First-principles data

A surface Ni atom (bonded to H, 6 Al and 4 Ni; 0.2 Å below the adsorbate-free surface's top heavy atom; one of 2 alike) beside reacted AsH3 (split into AsH (on Al and Ni) and 2 × H (on Ni)) on bare NiAl(110) surface (coverage = 1.08/nm2) was studied in r2SCAN on r2SCAN+rVV10 geometries (remark: other products may be lower), where its Bader charge of Ni (ground state) equals -1.36 e and its Bader charge of Ni (with the core hole, counting its charge) equals -0.60 e.
A surface Ni atom (bonded to 5 Si, and to Hf of the adsorbate; 0.2 Å below the adsorbate-free surface's top heavy atom) beside intact adsorbed HfCl4 on clean (010)-oriented NiSi surface (Pnma convention, b shorter than a and c) (coverage = 0.89/nm2) was studied in r2SCAN on r2SCAN+rVV10 geometries (remark: the thin slab distorts; the surface is metastable, as it has a lower form), where its Bader charge of Ni (ground state) equals -0.65 e and its Bader charge of Ni (with the core hole, counting its charge) equals -0.29 e.
Within r2SCAN+rVV10, single Ni atom on freestanding 1H-MoS<sub>2</sub> monolayer with one S vacancy in the top S layer (adsorbed from above) is found to have a Bader charge of Ni of 0.01 e, a Hirshfeld moment of Ni of 0.00 μB, a net spin moment of 0 μB and a shortest Ni-Mo distance of 2.48 Å.